{"formula": "Sn", "sg": "P63/mmc, No. 194", "xc": "r²SCAN", "5s orbital population per Sn atom (occupied states)": 1.7, "occupied Sn 5s band center relative to the Fermi level [eV]": -6.49, "5p orbital population per Sn atom (occupied states)": 2.2, "occupied Sn 5p band center relative to the Fermi level [eV]": -3.40}
{"formula": "K2Ni3Te4", "sg": "Fmmm", "xc": "r²SCAN+rVV10", "3p orbital population per K atom (occupied states)": 6.0, "occupied K 3p band centre relative to the VBM [eV]": -15.15, "3d orbital population per Ni atom (occupied states)": 9.0, "occupied Ni 3d band centre relative to the VBM [eV]": -1.79, "5s orbital population per Te atom (occupied states)": 1.8, "occupied Te 5s band centre relative to the VBM [eV]": -11.84}
{"formula": "IrNaO6Pb2", "sg": "R3, No. 146", "xc": "r²SCAN", "6s orbital population per Pb atom (occupied states)": 1.6, "occupied Pb 6s band center relative to the Fermi level [eV]": -6.64, "6p orbital population per Pb atom (occupied states)": 0.9, "occupied Pb 6p band center relative to the Fermi level [eV]": -4.17, "5d orbital population per Ir atom (occupied states)": 6.2, "occupied Ir 5d band center relative to the Fermi level [eV]": -4.65}
{"formula": "La6Ge2PN", "sg": "P21/c", "xc": "r²SCAN+rVV10", "5d orbital population per La atom (occupied states)": 1.9, "occupied La 5d band center relative to the Fermi level [eV]": -1.91, "4f orbital population per La atom (occupied states)": 0.2, "occupied La 4f band center relative to the Fermi level [eV]": -1.65, "4s orbital population per Ge atom (occupied states)": 1.4, "occupied Ge 4s band center relative to the Fermi level [eV]": -7.80}
{"formula": "Ce2CmO6", "sg": "P-3m1, No. 164", "xc": "r²SCAN", "Cm 5f orbital occupancy per atom": 6.8, "occupied Cm 5f band center relative to the Fermi level [eV]": -1.89, "2p orbital population per O atom (occupied states)": 4.6, "occupied O 2p band center relative to the Fermi level [eV]": -2.36}
{"formula": "Ru5AlGe4", "sg": "P4/mmm", "xc": "r²SCAN", "4p orbital population per Ge atom (occupied states)": 2.5, "occupied Ge 4p band center relative to the Fermi level [eV]": -4.81}
{"formula": "NbWPd6", "sg": "Pmm2", "xc": "r²SCAN", "4d orbital population per Nb atom (occupied states)": 4.0, "occupied Nb 4d band center relative to the Fermi level [eV]": -3.08, "5d orbital population per W atom (occupied states)": 4.7, "occupied W 5d band center relative to the Fermi level [eV]": -3.01, "4d orbital population per Pd atom (occupied states)": 9.2, "occupied Pd 4d band center relative to the Fermi level [eV]": -3.61}
{"formula": "Rb3(CO3)F", "sg": "R-3c", "xc": "r²SCAN", "2p orbital population per F atom (occupied states)": 5.9, "occupied F 2p band centre relative to the VBM [eV]": -2.86}
{"formula": "Br2I4K2V", "sg": "C2/m, No. 12", "xc": "r²SCAN+U+rVV10", "4p orbital population per Br atom (occupied states)": 5.4, "occupied Br 4p band centre relative to the VBM [eV]": -2.60}
{"formula": "Y2Zn15Al2", "sg": "R-3m", "xc": "r²SCAN", "4d orbital population per Y atom (occupied states)": 3.0, "occupied Y 4d band center relative to the Fermi level [eV]": -2.37, "3d orbital population per Zn atom (occupied states)": 10, "occupied Zn 3d band center relative to the Fermi level [eV]": -8.06, "3p orbital population per Al atom (occupied states)": 3.3, "occupied Al 3p band center relative to the Fermi level [eV]": -4.11}
{"formula": "type-II clathrate Ge", "sg": "Fd-3m", "xc": "r²SCAN", "4s orbital population per Ge atom (occupied states)": 1.3, "occupied Ge 4s band centre relative to the VBM [eV]": -8.22, "4p orbital population per Ge atom (occupied states)": 2.7, "occupied Ge 4p band centre relative to the VBM [eV]": -2.66}
{"formula": "ordered NaTa0.5Nb0.5Se2", "sg": "P-6m2, No. 187", "xc": "r²SCAN", "5d orbital population per Ta atom (occupied states)": 4.1, "occupied Ta 5d band centre relative to the VBM [eV]": -3.03, "4d orbital population per Nb atom (occupied states)": 4.2, "occupied Nb 4d band centre relative to the VBM [eV]": -3.04, "4p orbital population per Se atom (occupied states)": 4.6, "occupied Se 4p band centre relative to the VBM [eV]": -4.22}
{"formula": "Br2La4PSi", "sg": "P2/m, No. 10", "xc": "r²SCAN+rVV10", "3p orbital population per P atom (occupied states)": 3.7, "occupied P 3p band center relative to the Fermi level [eV]": -2.91, "4p orbital population per Br atom (occupied states)": 5.2, "occupied Br 4p band center relative to the Fermi level [eV]": -6.24}
{"formula": "IrO6RhYb2", "sg": "C2/m, No. 12", "xc": "r²SCAN", "5d orbital population per Ir atom (occupied states)": 7.0, "occupied Ir 5d band center relative to the Fermi level [eV]": -3.26, "2p orbital population per O atom (occupied states)": 4.9, "occupied O 2p band center relative to the Fermi level [eV]": -4.66}
{"formula": "Ge3Ir4La2Ti", "sg": "P-4m2, No. 115", "xc": "r²SCAN", "5d orbital population per Ir atom (occupied states)": 8.0, "occupied Ir 5d band center relative to the Fermi level [eV]": -3.05, "4s orbital population per Ge atom (occupied states)": 1.4, "occupied Ge 4s band center relative to the Fermi level [eV]": -9.54, "4p orbital population per Ge atom (occupied states)": 2.9, "occupied Ge 4p band center relative to the Fermi level [eV]": -3.94}
{"formula": "Mn3Co4Ge", "sg": "I4/mmm", "xc": "r²SCAN", "4p orbital population per Ge atom (occupied states)": 3.3, "occupied Ge 4p band center relative to the Fermi level [eV]": -4.43}
{"formula": "Co5Pt2", "sg": "C2/m, No. 12", "xc": "r²SCAN", "3d orbital population per Co atom (occupied states)": 7.7, "occupied Co 3d band center relative to the Fermi level [eV]": -2.76, "5d orbital population per Pt atom (occupied states)": 9.0, "occupied Pt 5d band center relative to the Fermi level [eV]": -4.09}
{"formula": "Sb5SnY8", "sg": "I-4, No. 82", "xc": "r²SCAN+rVV10", "4d orbital population per Y atom (occupied states)": 2.1, "occupied Y 4d band center relative to the Fermi level [eV]": -2.38, "5s orbital population per Sn atom (occupied states)": 1.3, "occupied Sn 5s band center relative to the Fermi level [eV]": -7.67, "5p orbital population per Sn atom (occupied states)": 3.2, "occupied Sn 5p band center relative to the Fermi level [eV]": -2.11}
{"formula": "Ca2Cu2Ge2La", "sg": "R-3m, No. 166", "xc": "r²SCAN+rVV10", "5d orbital population per La atom (occupied states)": 2.1, "occupied La 5d band center relative to the Fermi level [eV]": -2.40, "4f orbital population per La atom (occupied states)": 0.2, "occupied La 4f band center relative to the Fermi level [eV]": -1.53, "3d orbital population per Cu atom (occupied states)": 9.7, "occupied Cu 3d band center relative to the Fermi level [eV]": -3.18}
{"formula": "NaUS3", "sg": "P21/m", "xc": "r²SCAN+rVV10", "6d orbital population per U atom (occupied states)": 2.6, "5f orbital population per U atom (occupied states)": 2.8, "occupied U 5f band centre relative to the VBM [eV]": -0.84, "3p orbital population per S atom (occupied states)": 4.5, "occupied S 3p band centre relative to the VBM [eV]": -1.81}
{"formula": "MnPd2", "sg": "Pnma, No. 62", "xc": "r²SCAN", "3d orbital population per Mn atom (occupied states)": 5.4, "occupied Mn 3d band center relative to the Fermi level [eV]": -3.14, "4d orbital population per Pd atom (occupied states)": 9.4, "occupied Pd 4d band center relative to the Fermi level [eV]": -2.79}
{"formula": "alpha-AlLiO2", "sg": "R-3m, No. 166", "xc": "r²SCAN", "3p orbital population per Al atom (occupied states)": 0.7, "occupied Al 3p band centre relative to the VBM [eV]": -3.53, "2p orbital population per O atom (occupied states)": 5.2, "occupied O 2p band centre relative to the VBM [eV]": -2.25}
{"formula": "CuLa5Ni4O20Sr5", "sg": "P1, No. 1", "xc": "r²SCAN+U", "5d orbital population per La atom (occupied states)": 1.2, "occupied La 5d band center relative to the Fermi level [eV]": -2.99, "4f orbital population per La atom (occupied states)": 0.2, "occupied La 4f band center relative to the Fermi level [eV]": -2.17, "3d orbital population per Cu atom (occupied states)": 9.0, "occupied Cu 3d band center relative to the Fermi level [eV]": -4.67}
{"formula": "GaPtSc", "sg": "Pnma, No. 62", "xc": "r²SCAN", "3d orbital population per Sc atom (occupied states)": 1.8, "occupied Sc 3d band center relative to the Fermi level [eV]": -2.43, "5d orbital population per Pt atom (occupied states)": 8.9, "occupied Pt 5d band center relative to the Fermi level [eV]": -3.86, "4s orbital population per Ga atom (occupied states)": 1.2, "occupied Ga 4s band center relative to the Fermi level [eV]": -7.02}
{"formula": "Ag3InO8P2", "sg": "C2/m, No. 12", "xc": "r²SCAN", "3p orbital population per P atom (occupied states)": 1.1, "occupied P 3p band centre relative to the VBM [eV]": -6.04, "2p orbital population per O atom (occupied states)": 5.0, "occupied O 2p band centre relative to the VBM [eV]": -3.81}
{"formula": "Nb14RhSn", "sg": "Cmmm", "xc": "r²SCAN", "4d orbital population per Nb atom (occupied states)": 4.2, "occupied Nb 4d band center relative to the Fermi level [eV]": -1.80, "4d orbital population per Rh atom (occupied states)": 8.2, "occupied Rh 4d band center relative to the Fermi level [eV]": -3.03, "5s orbital population per Sn atom (occupied states)": 1.2, "occupied Sn 5s band center relative to the Fermi level [eV]": -8.53}
{"formula": "Ba4Cd3Gd2S10", "sg": "Cmc21, No. 36", "xc": "r²SCAN+rVV10", "5p orbital population per Ba atom (occupied states)": 6.0, "occupied Ba 5p band centre relative to the VBM [eV]": -11.87, "5d orbital population per Gd atom (occupied states)": 1.8, "4f orbital population per Gd atom (occupied states)": 7.1, "occupied Gd 4f band centre relative to the VBM [eV]": -4.05, "4d orbital population per Cd atom (occupied states)": 10}
{"formula": "Mg12In3Sn", "sg": "P4/mmm", "xc": "r²SCAN", "5s orbital population per In atom (occupied states)": 1.7, "occupied In 5s band center relative to the Fermi level [eV]": -5.61, "5p orbital population per In atom (occupied states)": 3.6, "occupied In 5p band center relative to the Fermi level [eV]": -2.49, "5s orbital population per Sn atom (occupied states)": 1.8, "occupied Sn 5s band center relative to the Fermi level [eV]": -7.48}
{"formula": "CuPdSr2", "sg": "P21/m, No. 11", "xc": "r²SCAN", "4d orbital population per Pd atom (occupied states)": 9.7, "occupied Pd 4d band center relative to the Fermi level [eV]": -2.83, "3d orbital population per Cu atom (occupied states)": 9.9, "occupied Cu 3d band center relative to the Fermi level [eV]": -2.74}
{"formula": "Cs4Ga5Al", "sg": "C2", "xc": "r²SCAN", "5p orbital population per Cs atom (occupied states)": 6.0, "occupied Cs 5p band centre relative to the VBM [eV]": -10.22, "4s orbital population per Ga atom (occupied states)": 1.3, "occupied Ga 4s band centre relative to the VBM [eV]": -5.14, "4p orbital population per Ga atom (occupied states)": 2.2, "occupied Ga 4p band centre relative to the VBM [eV]": -1.97}
{"formula": "HIrSSe", "sg": "P3m1, No. 156", "xc": "r²SCAN+rVV10", "5d orbital population per Ir atom (occupied states)": 7.7, "occupied Ir 5d band centre relative to the VBM [eV]": -2.57, "1s orbital population per H atom (occupied states)": 0.6, "occupied H 1s band centre relative to the VBM [eV]": -6.33, "4p orbital population per Se atom (occupied states)": 4.4, "occupied Se 4p band centre relative to the VBM [eV]": -2.95}
{"formula": "InTiZn2", "sg": "P4/mmm, No. 123", "xc": "r²SCAN", "5p orbital population per In atom (occupied states)": 3.0, "occupied In 5p band center relative to the Fermi level [eV]": -3.37}